ωB97M-V//ωB97X-D3(BJ) predicts that gaseous SbH2(OSiMe3) (name: dihydrido(trimethylsiloxo)antimony) has an adiabatic minus vertical energy of the cation (relaxed cation is a loose complex of fragments) of -1.17 eV. ωB97M-V//ωB97X-D3(BJ) gives gaseous Hf(NMe2)3(SMe) (name: tris(dimethylamido)(methanethiolato)hafnium) a cation relaxation energy (E_relaxed − E_neutral geometry) of -0.66 eV. ωB97M-V//ωB97X-D3(BJ) predicts that gaseous Cr(C6H6)(CO)3 (name: (benzene)tricarbonylchromium) has a cation relaxation energy (E_relaxed − E_neutral geometry) of -0.42 eV. ωB97M-V//ωB97X-D3(BJ) gives gaseous CrO2H(NMe2) (name: (dimethylamido)hydridodioxochromium) (remark: spin-contaminated) a positive-ion energy change on relaxing from the neutral's geometry (ion undergoes rearrangement) of -3.41 eV. ωB97M-V//ωB97X-D3(BJ) predicts that gaseous PdCpH (name: (cyclopentadienyl)hydridopalladium) has a positive-ion energy change on relaxing from the neutral's geometry (ion undergoes rearrangement) of -1.46 eV and an energy of the relaxed anion relative to the anion at the neutral geometry of -0.46 eV. ωB97M-V//ωB97X-D3(BJ) gives gaseous Zr(NMe2)3(OSiH3) (name: tris(dimethylamido)(siloxo)zirconium) a cation relaxation energy (E_relaxed − E_neutral geometry) of -0.88 eV. ωB97M-V//ωB97X-D3(BJ) gives gaseous BMe2(NC4H8) (name: dimethyl(pyrrolidino)borane) a cation relaxation energy (E_relaxed − E_neutral geometry) of -0.41 eV.